Q: What does r²SCAN give for cleavage through a sheet of In on Al sites in the (111) plane of Al (Fm-3m, cubic) (1 In per 4 primitive in-plane unit cells (planar density 3.63 × 10¹⁴ cm⁻²), electrically neutral cell, fracture plane between layers initially 2.30 Å apart) (remark: this method missed its lab check)?
A: The change in the relaxed work of separation per In atom (its segregation energy from the crystal to the new surface, negative if it embrittles) is -0.94 eV and the relative change in the relaxed work of separation (from the pure crystal's) is -28.8 %.

Task: estimate the r²SCAN result for cleavage through a sheet of In on Si sites in the (111) plane of Si (Fd-3m, cubic) (1 In per 4 primitive in-plane unit cells (planar density 1.95 × 10¹⁴ cm⁻²), electrically neutral cell, fracture plane between layers initially 2.36 Å apart) (remark: not checked against measurements; may depend on the slab's thickness; less certain, as the guest may lift the face's reconstruction).
Answer: change in the relaxed work of separation per In atom (its segregation energy from the crystal to the new surface, negative if it embrittles) -1.59 eV, relative change in the relaxed work of separation (from the pure crystal's) -16.4 % and relaxed work of separation (both faces together) 2.53 J/m²